First-principles data

- NaSr3SiS3 (I-43m), (100) surface: DFT (r2SCAN) surface energy per unit area 0.4 J/m^2
- Cu1 Pt1 Zn2(111) slab (I4/mmm): r2SCAN+rVV10 surface energy per unit area 1.7 J/m^2
- Cs4Sc14S21 (C2/m), (001) surface: r2SCAN+rVV10 surface energy per unit area 0.3 J/m^2
- Ge1 La1 Mg1(001) slab (P4/nmm): DFT (r2SCAN) surface energy per unit area 0.8 J/m^2
- Bi1 Na1 O5 Si1(100) slab (C2/c): DFT (r2SCAN) surface energy per unit area 0.9 J/m^2
- MnCo5Ga6 (Immm), (100) surface: DFT (r2SCAN) surface energy per unit area 1.4 J/m^2
- Pt7IrO15F (P32), (0001) surface: DFT (r2SCAN) surface energy per unit area 1.4 J/m^2
- Ba1 S2 Zn1(001) slab (Pnma): DFT (r2SCAN) surface energy per unit area 0.6 J/m^2
- Co1 Fe1 Sc1(211) slab (Imma): DFT (r2SCAN) surface energy per unit area 2.2 J/m^2
- O6 Si1 Te1 Zn1(100) slab (P4₂nm): DFT (r2SCAN) surface energy per unit area 1.1 J/m^2
- CsCl-type RuSi (Pm-3m), (100) surface: DFT (r2SCAN) surface energy per unit area 1.9 J/m^2
- Ga5 O6(100) slab (C2/m): DFT (r2SCAN) surface energy per unit area 0.6 J/m^2
- Li2MgNi3O8 (P4332), (100) surface, another cut, no spin: DFT (r2SCAN) (remark: may be polar) surface energy per unit area 1.6 J/m^2
- C1 O3 Ra1(210) slab (Pnma): r2SCAN+rVV10 surface energy per unit area 0.5 J/m^2
- Br1 Mg3 N1 O1 Se3 Y2(203) slab (P2₁/m): r2SCAN+rVV10 surface energy per unit area 0.8 J/m^2
- Lu1 Ni1 Sn1(201) slab (Pnma), non-spin-polarized: DFT (r2SCAN) surface energy per unit area 1.4 J/m^2
- K1 O3 V1(010) slab (Pbcm): DFT (r2SCAN) surface energy per unit area 0.3 J/m^2
- Bi3 Ca2 F20 K3 Sr2(118) slab (I4₁/amd): DFT (r2SCAN) surface energy per unit area 0.4 J/m^2
- Ag1 Cu2 O4(100) slab (C2/m): DFT (r2SCAN) surface energy per unit area 0.2 J/m^2
- Ge1 Os5 Ti4(110) slab (P4/m): DFT (r2SCAN) surface energy per unit area 3.0 J/m^2
- tetragonal Mo₅Si₃(211) slab (I4/mcm): DFT (r2SCAN) surface energy per unit area 2.5 J/m^2
- CoCu4Ge (P21/m), (001) surface, no spin: DFT (r2SCAN) surface energy per unit area 1.6 J/m^2
- Cd5 Mg2 Sb2 Te4(111) slab (C2/c): r2SCAN+rVV10 (remark: may be polar) surface energy per unit area 0.5 J/m^2
- Pd2 Sn3(202̄1) slab (P6₃/mmc): DFT (r2SCAN) surface energy per unit area 0.8 J/m^2
- Al2 Se1 Si1(211) slab (I4̄2d): DFT (r2SCAN) surface energy per unit area 0.8 J/m^2
- Er1 Rb1 S2(101̄4) slab (R3̄m): DFT (r2SCAN) surface energy per unit area 0.4 J/m^2
- Ca1 Cs2 O4 Si1(101) slab (I4̄): DFT (r2SCAN) (remark: may be polar) surface energy per unit area 0.6 J/m^2
- Ag12 Ba2 Mg2 Pd3(101̄1) slab (R3̄m): DFT (r2SCAN) surface energy per unit area 0.9 J/m^2
- La6 O6 Se3 Te2 Zn2(001) slab (Imm2), another termination: DFT (r2SCAN) (remark: may be polar) surface energy per unit area 1.5 J/m^2
- Ir1 Pt2 W1(114) slab (I4̄m2): DFT (r2SCAN) surface energy per unit area 2.5 J/m^2
- CsCl-type RuAl(310) slab: DFT (r2SCAN) surface energy per unit area 2.7 J/m^2
- Bi1 Ca1 O6 Sr1 Ta1(101̄4) slab (R3): DFT (r2SCAN) surface energy per unit area 1.0 J/m^2